Relaxed structures from a DFT study of Bi on Mo's site at the ⟨100⟩ edge dislocation in Mo (Im-3m)

They can include metastable forms and reference structures, such as a clean host or a free molecule. Learned potentials proposed many of the starting structures, and made any amorphous part.

The defect in the dipole's cell (BiMo587), relaxed in PBEsol with the first 378 atoms held:
588
Lattice="33.1361 0 0 0.0801 30.9729 2.2131 0 0 8.8525" pbc="T T T"
Mo 2.434 0.115 2.214
Mo 15.677 0.063 2.215
Mo 5.752 0.269 2.214
Mo 12.323 0.321 2.215
Mo 9.05 0.395 2.215
Mo 20.755 1.873 2.214
Mo 27.247 1.895 2.215
Mo 30.522 2.029 2.214
Mo 17.471 2.063 2.214
Mo 0.67 2.172 2.214
Mo 3.99 2.324 2.214
Mo 14.122 2.3 2.215
Mo 7.349 2.524 2.214
Mo 10.694 2.629 2.215
Mo 22.416 4.029 2.215
Mo 25.617 4.036 2.215
Mo 19.206 4.133 2.215
Mo 28.83 4.128 2.214
Mo 15.973 4.303 2.215
Mo 32.056 4.253 2.214
Mo 2.166 4.386 2.214
Mo 5.458 4.538 2.214
Mo 12.685 4.525 2.216
Mo 8.857 4.796 2.215
Mo 24.039 6.228 2.215
Mo 20.884 6.273 2.215
Mo 27.196 6.273 2.215
Mo 17.724 6.394 2.215
Mo 30.359 6.372 2.214
Mo 0.39 6.494 2.215
Mo 3.573 6.622 2.215
Mo 11.289 6.626 2.218
Mo 14.548 6.554 2.215
Mo 6.757 6.777 2.215
Mo 19.416 8.543 2.215
Mo 22.511 8.459 2.215
Mo 25.614 8.457 2.215
Mo 28.721 8.528 2.214
Mo 31.82 8.642 2.214
Mo 16.344 8.687 2.215
Mo 1.76 8.773 2.214
Mo 13.34 8.846 2.216
Mo 4.787 8.926 2.214
Mo 7.712 9.121 2.216
Mo 10.466 9.086 2.216
Mo 21.018 10.728 2.215
Mo 24.078 10.677 2.214
Mo 27.144 10.715 2.214
Mo 30.202 10.817 2.214
Mo 17.98 10.856 2.215
Mo 0.104 10.951 2.214
Mo 14.979 11.032 2.215
Mo 3.113 11.105 2.214
Mo 12.019 11.245 2.215
Mo 6.087 11.284 2.215
Mo 9.059 11.44 2.216
Mo 31.664 13.139 2.214
Mo 16.539 13.212 2.215
Mo 1.531 13.295 2.214
Mo 13.554 13.409 2.215
Mo 4.524 13.46 2.214
Mo 7.526 13.598 2.215
Mo 10.556 13.59 2.215
Mo 33.128 15.487 2.214
Mo 2.993 15.645 2.214
Mo 15.066 15.583 2.214
Mo 6.005 15.781 2.215
Mo 9.036 15.83 2.215
Mo 12.066 15.757 2.214
Mo 1.456 17.835 2.215
Mo 13.58 17.935 2.214
Mo 4.477 17.969 2.215
Mo 10.555 18.044 2.214
Mo 7.514 18.054 2.215
Mo 2.918 20.157 2.215
Mo 12.102 20.246 2.214
Mo 5.977 20.26 2.215
Mo 9.043 20.297 2.214
Mo 4.4 22.446 2.214
Mo 7.506 22.517 2.214
Mo 10.61 22.515 2.213
Mo 2.761 24.602 2.214
Mo 5.925 24.702 2.214
Mo 9.081 24.747 2.214
Mo 12.236 24.702 2.214
Mo 1.064 26.721 2.214
Mo 4.29 26.847 2.214
Mo 13.915 26.841 2.214
Mo 7.504 26.938 2.214
Mo 10.705 26.945 2.214
Mo 32.45 28.802 2.214
Mo 2.599 28.945 2.214
Mo 5.874 29.08 2.214
Mo 12.366 29.101 2.214
Mo 9.124 29.161 2.214
Mo 17.444 30.911 2.214
Mo 30.687 30.859 2.214
Mo 0.778 0.038 4.427
Mo 4.091 0.192 4.427
Mo 13.983 0.196 4.428
Mo 7.407 0.346 4.428
Mo 10.68 0.395 4.428
Mo 25.617 1.842 4.427
Mo 19.115 1.961 4.427
Mo 28.881 1.958 4.428
Mo 32.161 2.1 4.427
Mo 2.322 2.247 4.427
Mo 15.801 2.174 4.428
Mo 5.661 2.414 4.427
Mo 12.339 2.514 4.428
Mo 9 2.595 4.428
Mo 24.013 4.018 4.428
Mo 20.811 4.069 4.428
Mo 27.222 4.077 4.428
Mo 17.583 4.215 4.428
Mo 30.44 4.188 4.428
Mo 0.538 4.319 4.428
Mo 14.342 4.405 4.428
Mo 3.791 4.456 4.427
Mo 7.144 4.661 4.428
Mo 10.455 4.899 4.429
Mo 22.459 6.238 4.428
Mo 25.615 6.241 4.428
Mo 19.301 6.326 4.428
Mo 28.774 6.317 4.427
Mo 31.938 6.432 4.428
Mo 16.128 6.475 4.428
Mo 1.97 6.557 4.427
Mo 12.932 6.615 4.43
Mo 5.148 6.69 4.428
Mo 8.415 6.878 4.427
Mo 24.06 8.447 4.428
Mo 20.96 8.493 4.428
Mo 27.167 8.486 4.428
Mo 17.872 8.609 4.428
Mo 30.271 8.582 4.427
Mo 0.225 8.705 4.427
Mo 3.281 8.844 4.428
Mo 14.824 8.769 4.429
Mo 11.86 8.926 4.429
Mo 6.259 9.002 4.428
Mo 9.098 9.301 4.43
Mo 22.546 10.692 4.428
Mo 25.611 10.685 4.427
Mo 19.496 10.786 4.428
Mo 28.675 10.76 4.427
Mo 16.474 10.94 4.428
Mo 31.725 10.88 4.427
Mo 1.613 11.026 4.427
Mo 13.495 11.123 4.428
Mo 4.602 11.191 4.428
Mo 7.555 11.398 4.428
Mo 10.557 11.389 4.429
Mo 30.156 13.068 4.427
Mo 0.031 13.216 4.427
Mo 15.046 13.31 4.428
Mo 3.028 13.378 4.427
Mo 6.022 13.54 4.428
Mo 12.062 13.508 4.428
Mo 9.043 13.622 4.428
Mo 1.492 15.567 4.427
Mo 4.498 15.715 4.428
Mo 13.567 15.676 4.427
Mo 7.518 15.821 4.428
Mo 10.553 15.811 4.428
Mo 2.965 17.906 4.428
Mo 5.994 18.022 4.428
Mo 12.071 18.002 4.427
Mo 9.035 18.062 4.428
Mo 4.446 20.214 4.428
Mo 7.51 20.289 4.427
Mo 10.575 20.283 4.427
Mo 2.85 22.392 4.428
Mo 5.954 22.488 4.427
Mo 9.06 22.527 4.427
Mo 12.161 22.481 4.427
Mo 4.346 24.657 4.427
Mo 7.506 24.734 4.427
Mo 10.661 24.736 4.427
Mo 2.68 26.786 4.427
Mo 5.898 26.898 4.427
Mo 12.31 26.905 4.427
Mo 9.107 26.956 4.427
Mo 0.96 28.874 4.427
Mo 4.24 29.016 4.427
Mo 14.005 29.014 4.428
Mo 7.503 29.132 4.427
Mo 10.745 29.151 4.428
Mo 32.342 30.936 4.427
Mo 2.434 0.115 6.641
Mo 15.677 0.063 6.641
Mo 5.753 0.269 6.64
Mo 12.323 0.321 6.641
Mo 9.05 0.395 6.641
Mo 20.755 1.873 6.64
Mo 27.247 1.895 6.641
Mo 30.522 2.029 6.641
Mo 17.471 2.063 6.641
Mo 0.67 2.172 6.641
Mo 3.99 2.324 6.64
Mo 14.122 2.3 6.641
Mo 7.349 2.524 6.641
Mo 10.694 2.629 6.641
Mo 22.416 4.029 6.641
Mo 25.617 4.036 6.641
Mo 19.206 4.133 6.641
Mo 28.83 4.128 6.641
Mo 15.973 4.303 6.641
Mo 32.056 4.253 6.641
Mo 2.166 4.386 6.641
Mo 5.458 4.538 6.64
Mo 12.685 4.525 6.642
Mo 8.857 4.797 6.641
Mo 24.039 6.228 6.641
Mo 20.884 6.273 6.641
Mo 27.196 6.273 6.641
Mo 17.724 6.394 6.641
Mo 30.359 6.372 6.64
Mo 0.39 6.494 6.641
Mo 3.573 6.622 6.641
Mo 11.289 6.626 6.643
Mo 14.548 6.554 6.642
Mo 6.757 6.777 6.641
Mo 19.416 8.543 6.641
Mo 22.511 8.459 6.641
Mo 25.614 8.457 6.641
Mo 28.721 8.528 6.641
Mo 31.82 8.642 6.64
Mo 16.344 8.687 6.642
Mo 1.76 8.773 6.64
Mo 13.34 8.846 6.643
Mo 4.787 8.926 6.641
Mo 7.712 9.121 6.642
Mo 10.466 9.086 6.643
Mo 21.018 10.728 6.641
Mo 24.078 10.677 6.641
Mo 27.144 10.715 6.64
Mo 30.202 10.817 6.64
Mo 17.98 10.856 6.641
Mo 0.104 10.951 6.64
Mo 14.979 11.032 6.641
Mo 3.113 11.105 6.64
Mo 12.019 11.245 6.641
Mo 6.087 11.284 6.641
Mo 9.059 11.44 6.642
Mo 31.664 13.139 6.64
Mo 16.539 13.212 6.641
Mo 1.531 13.295 6.64
Mo 13.554 13.409 6.641
Mo 4.524 13.46 6.64
Mo 7.526 13.598 6.641
Mo 10.556 13.59 6.641
Mo 33.128 15.487 6.64
Mo 2.993 15.645 6.641
Mo 15.066 15.583 6.64
Mo 6.005 15.781 6.641
Mo 9.036 15.83 6.641
Mo 12.066 15.757 6.641
Mo 1.456 17.835 6.641
Mo 13.58 17.935 6.64
Mo 4.477 17.969 6.641
Mo 10.555 18.044 6.64
Mo 7.514 18.054 6.641
Mo 2.918 20.157 6.641
Mo 12.102 20.246 6.64
Mo 5.977 20.26 6.641
Mo 9.043 20.297 6.64
Mo 4.4 22.446 6.641
Mo 7.506 22.517 6.64
Mo 10.61 22.515 6.64
Mo 2.761 24.602 6.641
Mo 5.925 24.702 6.64
Mo 9.081 24.747 6.64
Mo 12.236 24.702 6.64
Mo 1.064 26.721 6.64
Mo 4.29 26.847 6.64
Mo 13.915 26.841 6.64
Mo 7.504 26.938 6.64
Mo 10.705 26.945 6.64
Mo 32.45 28.802 6.641
Mo 2.599 28.945 6.64
Mo 5.874 29.08 6.64
Mo 12.366 29.101 6.641
Mo 9.124 29.161 6.64
Mo 17.444 30.911 6.64
Mo 30.687 30.859 6.641
Mo 0.778 0.038 8.854
Mo 4.091 0.192 8.854
Mo 13.983 0.196 8.854
Mo 7.407 0.346 8.854
Mo 10.68 0.395 8.855
Mo 25.617 1.842 8.854
Mo 19.115 1.961 8.854
Mo 28.881 1.958 8.855
Mo 32.161 2.1 8.854
Mo 2.322 2.247 8.854
Mo 15.801 2.174 8.855
Mo 5.661 2.414 8.854
Mo 12.339 2.514 8.855
Mo 9 2.595 8.855
Mo 24.013 4.018 8.855
Mo 20.811 4.069 8.854
Mo 27.222 4.077 8.854
Mo 17.583 4.215 8.854
Mo 30.44 4.188 8.854
Mo 0.538 4.319 8.854
Mo 14.341 4.405 8.855
Mo 3.791 4.456 8.854
Mo 7.144 4.661 8.855
Mo 10.456 4.897 8.856
Mo 22.459 6.238 8.855
Mo 25.615 6.241 8.855
Mo 19.301 6.326 8.855
Mo 28.774 6.317 8.854
Mo 31.938 6.432 8.855
Mo 16.128 6.475 8.855
Mo 1.97 6.557 8.854
Mo 12.932 6.615 8.857
Mo 5.148 6.69 8.855
Mo 8.415 6.878 8.854
Mo 24.06 8.447 8.855
Mo 20.96 8.493 8.855
Mo 27.167 8.486 8.854
Mo 17.872 8.609 8.855
Mo 30.271 8.582 8.854
Mo 0.225 8.705 8.854
Mo 3.281 8.844 8.854
Mo 14.824 8.769 8.856
Mo 11.86 8.926 8.856
Mo 6.259 9.002 8.855
Mo 9.098 9.301 8.856
Mo 22.546 10.692 8.854
Mo 25.611 10.685 8.854
Mo 19.496 10.786 8.855
Mo 28.675 10.76 8.854
Mo 16.474 10.94 8.855
Mo 31.725 10.88 8.854
Mo 1.613 11.026 8.854
Mo 13.495 11.123 8.855
Mo 4.602 11.192 8.854
Mo 7.555 11.398 8.854
Mo 10.557 11.389 8.855
Mo 30.156 13.068 8.854
Mo 0.031 13.216 8.854
Mo 15.046 13.31 8.855
Mo 3.028 13.378 8.854
Mo 6.022 13.54 8.855
Mo 12.062 13.508 8.855
Mo 9.043 13.622 8.855
Mo 1.492 15.567 8.854
Mo 4.498 15.715 8.855
Mo 13.567 15.676 8.854
Mo 7.518 15.821 8.855
Mo 10.553 15.811 8.854
Mo 2.965 17.906 8.854
Mo 5.994 18.022 8.855
Mo 12.071 18.002 8.854
Mo 9.035 18.062 8.854
Mo 4.446 20.214 8.854
Mo 7.51 20.289 8.854
Mo 10.575 20.283 8.854
Mo 2.85 22.392 8.854
Mo 5.954 22.488 8.854
Mo 9.06 22.527 8.854
Mo 12.161 22.481 8.854
Mo 4.346 24.657 8.854
Mo 7.506 24.734 8.854
Mo 10.661 24.736 8.853
Mo 2.68 26.786 8.854
Mo 5.898 26.898 8.854
Mo 12.31 26.905 8.854
Mo 9.107 26.956 8.854
Mo 0.96 28.874 8.854
Mo 4.24 29.016 8.854
Mo 14.005 29.014 8.854
Mo 7.503 29.132 8.854
Mo 10.745 29.151 8.854
Mo 32.342 30.936 8.854
Mo 24.004 1.807 2.214
Mo 22.568 12.93 2.214
Mo 25.608 12.922 2.213
Mo 19.542 13.035 2.216
Mo 28.643 13.004 2.215
Mo 24.088 15.143 2.214
Mo 21.06 15.216 2.209
Mo 27.117 15.198 2.208
Mo 30.127 15.327 2.214
Mo 18.057 15.382 2.214
Mo 22.572 17.382 2.213
Mo 25.597 17.377 2.215
Mo 28.597 17.515 2.209
Mo 19.57 17.553 2.21
Mo 31.59 17.674 2.214
Mo 16.582 17.754 2.213
Mo 24.076 19.529 2.221
Mo 21.105 19.696 2.219
Mo 27.043 19.685 2.227
Mo 18.139 19.924 2.209
Mo 30.015 19.862 2.212
Mo 33.021 20.017 2.215
Mo 15.137 20.11 2.214
Mo 28.363 22.048 2.206
Mo 19.772 22.092 2.205
Mo 31.377 22.192 2.214
Mo 1.309 22.328 2.215
Mo 16.763 22.272 2.211
Mo 13.7 22.426 2.213
Mo 21.737 24.228 2.228
Mo 26.398 24.221 2.216
Mo 29.592 24.337 2.211
Mo 18.54 24.398 2.211
Mo 32.746 24.475 2.216
Mo 15.384 24.573 2.214
Mo 20.42 26.431 2.245
Mo 27.744 26.421 2.233
Mo 30.975 26.583 2.216
Mo 17.148 26.66 2.216
Mo 22.357 28.422 2.216
Mo 25.755 28.398 2.214
Mo 29.15 28.649 2.217
Mo 18.982 28.682 2.219
Mo 15.649 28.908 2.215
Mo 24.077 30.557 2.203
Mo 20.787 30.693 2.216
Mo 27.356 30.692 2.214
Mo 22.652 21.81 2.266
Mo 25.462 21.825 2.292
Mo 23.951 26.14 2.303
Mo 22.384 1.828 4.429
Mo 24.088 12.911 4.427
Mo 21.052 12.972 4.428
Mo 27.127 12.955 4.427
Mo 18.036 13.114 4.428
Mo 22.572 15.163 4.427
Mo 25.605 15.155 4.427
Mo 19.557 15.289 4.427
Mo 28.624 15.258 4.427
Mo 31.628 15.405 4.427
Mo 16.562 15.482 4.427
Mo 24.083 17.366 4.427
Mo 27.104 17.431 4.427
Mo 21.062 17.452 4.427
Mo 18.075 17.649 4.426
Mo 30.096 17.591 4.428
Mo 33.091 17.755 4.428
Mo 15.084 17.85 4.427
Mo 22.573 19.574 4.426
Mo 25.572 19.579 4.427
Mo 19.619 19.819 4.427
Mo 28.532 19.775 4.427
Mo 31.516 19.939 4.428
Mo 16.641 20.02 4.426
Mo 1.4 20.09 4.428
Mo 13.622 20.185 4.427
Mo 24.033 21.723 4.427
Mo 21.221 21.969 4.426
Mo 26.899 21.966 4.427
Mo 29.854 22.122 4.428
Mo 18.275 22.179 4.425
Mo 32.902 22.262 4.428
Mo 15.237 22.356 4.427
Mo 20.147 24.291 4.425
Mo 24.669 24.259 4.425
Mo 27.977 24.27 4.428
Mo 31.155 24.41 4.428
Mo 1.184 24.539 4.427
Mo 16.98 24.487 4.427
Mo 13.815 24.645 4.427
Mo 22.177 26.247 4.425
Mo 26.067 26.333 4.428
Mo 29.359 26.511 4.428
Mo 18.789 26.555 4.426
Mo 32.596 26.654 4.427
Mo 15.527 26.757 4.427
Mo 24.072 28.35 4.427
Mo 20.702 28.548 4.426
Mo 27.473 28.558 4.428
Mo 30.807 28.728 4.428
Mo 17.313 28.797 4.427
Mo 22.44 30.607 4.427
Mo 25.706 30.6 4.427
Mo 19.118 30.798 4.427
Mo 29.022 30.78 4.428
Mo 24.004 1.808 6.641
Mo 22.568 12.93 6.641
Mo 25.608 12.922 6.641
Mo 19.542 13.035 6.64
Mo 28.643 13.004 6.638
Mo 24.088 15.143 6.64
Mo 21.06 15.216 6.646
Mo 27.117 15.198 6.646
Mo 30.127 15.327 6.641
Mo 18.057 15.382 6.641
Mo 22.571 17.382 6.64
Mo 25.597 17.377 6.64
Mo 28.596 17.515 6.645
Mo 19.57 17.553 6.643
Mo 31.591 17.674 6.641
Mo 16.582 17.754 6.64
Mo 24.076 19.529 6.632
Mo 21.105 19.696 6.634
Mo 27.043 19.685 6.627
Mo 18.139 19.924 6.643
Mo 30.015 19.861 6.644
Mo 33.021 20.017 6.641
Mo 15.137 20.11 6.64
Mo 22.651 21.806 6.584
Mo 25.462 21.827 6.564
Mo 28.363 22.047 6.649
Mo 19.771 22.093 6.645
Mo 31.377 22.192 6.642
Mo 1.309 22.328 6.641
Mo 16.762 22.272 6.642
Mo 13.7 22.426 6.641
Mo 21.739 24.228 6.619
Mo 26.396 24.222 6.639
Mo 29.59 24.337 6.645
Mo 18.54 24.398 6.641
Mo 32.746 24.475 6.639
Mo 15.385 24.573 6.639
Mo 23.952 26.142 6.551
Mo 20.419 26.431 6.608
Mo 27.744 26.422 6.623
Mo 30.975 26.584 6.639
Mo 17.148 26.66 6.638
Mo 22.357 28.422 6.637
Mo 25.757 28.399 6.642
Mo 29.15 28.649 6.639
Mo 18.981 28.682 6.634
Mo 15.649 28.908 6.64
Mo 20.787 30.693 6.638
Mo 27.356 30.692 6.641
Mo 24.077 30.557 6.652
Mo 22.384 1.828 8.851
Mo 24.088 12.914 8.853
Mo 21.052 12.971 8.854
Mo 27.128 12.953 8.853
Mo 18.038 13.117 8.854
Mo 22.573 15.165 8.854
Mo 25.605 15.157 8.853
Mo 19.556 15.288 8.854
Mo 28.625 15.255 8.853
Mo 31.63 15.405 8.853
Mo 16.56 15.483 8.854
Mo 24.084 17.358 8.853
Mo 21.077 17.472 8.853
Mo 27.089 17.454 8.853
Mo 18.082 17.648 8.853
Mo 30.088 17.591 8.854
Mo 33.089 17.755 8.855
Mo 15.086 17.851 8.853
Mo 22.611 19.623 8.853
Mo 25.539 19.625 8.852
Mo 19.638 19.834 8.853
Mo 28.511 19.794 8.854
Mo 31.508 19.942 8.854
Mo 16.649 20.022 8.853
Mo 1.397 20.09 8.854
Mo 13.625 20.184 8.853
Mo 21.279 21.97 8.852
Mo 26.864 21.951 8.854
Mo 29.849 22.114 8.855
Mo 18.297 22.179 8.851
Bi 24.074 22.347 8.853
Mo 32.904 22.262 8.854
Mo 15.24 22.355 8.853
Mo 20.136 24.296 8.852
Mo 28.019 24.265 8.854
Mo 31.166 24.408 8.853
Mo 1.186 24.539 8.853
Mo 16.978 24.486 8.853
Mo 13.815 24.645 8.853
Mo 24.054 25.044 8.852
Mo 26.158 26.326 8.856
Mo 21.961 26.363 8.851
Mo 29.38 26.51 8.854
Mo 18.762 26.559 8.852
Mo 32.599 26.652 8.854
Mo 15.525 26.755 8.853
Mo 24.084 28.264 8.854
Mo 20.626 28.577 8.853
Mo 27.505 28.56 8.854
Mo 30.812 28.729 8.854
Mo 17.304 28.798 8.853
Mo 22.444 30.593 8.853
Mo 25.709 30.592 8.854
Mo 19.102 30.804 8.853
Mo 29.029 30.783 8.854
